- monoclinic Fe2Zr3Si4 in C2/m: GGA-PBEsol (remark: without LO-TO splitting) top optical phonon 472 cm⁻¹
- NiGa5 in I4/mcm: HSE (remark: doubtful) density of states within about 0.4 eV of the Fermi level 0.206 states/eV per atom
- Ti5Sn3 in P63/mcm, Ta substituting for Ti (15-fold site), 1 in 20: r²SCAN density of states within about 0.4 eV of the Fermi level 0.856 states/eV per atom
- chalcopyrite AgAlS2 in I-42d, W substituting for Al, 1 in 10: HSE lattice constant a 5.738 Å, lattice constant c 10.47 Å, mean distance from the doped site to its 4 nearest neighbours 2.321 Å, change in volume per atom 0.633 %
- orthorhombic LaCN2F in Cmcm: HSE lattice constant a 3.867 Å, lattice constant b 8.766 Å, lattice constant c 7.823 Å
- trigonal Sn4TeS7 in P3m1, two-dimensional structure, 1-layer slab: HSE06+D3 mean distance to the nearest neighbour 2.590 Å, height between the outermost atoms 3.319 Å, lattice constant a 7.400 Å
- monoclinic Cd4HgZn2S7 in Cm, antimony on the sulfur site (site 3 of 7), on 1 of 21 sublattice sites: r2SCAN+D3(BJ) substitution energy 2.94 eV
- Ti2RhC in R-3m, B substituting for C, 1 in 7: r2SCAN+SOC (remark: doubtful: it includes the strain energy of another functional's geometry) substitution energy 1.46 eV
- trigonal Cr2Mn in P-3m1, (10-11) slab, 9.9 Å thick film: HSE (remark: doubtful: it includes the strain energy of another functional's geometry) surface energy 3.89 J/m²
- tetragonal Sr5MgIn4 in P4/mmm, (110) slab, 11.4 Å thick film: HSE work function 2.89 eV
- monoclinic LaY5As6 in C2/m, neutral yttrium vacancy (site 2 of 3), supercell of 36 atoms: GGA-PBEsol density of states within about 0.4 eV of the Fermi level 0.312 states/eV per atom
- trigonal Hf3S2SeTe3 in P31m, neutral selenium-on-tellurium antisite defect, supercell of 27 atoms: HSE06+D3(BJ) theoretical widest gap near the Fermi level 0.456 eV, theoretical gap between filled and empty levels 0.456 eV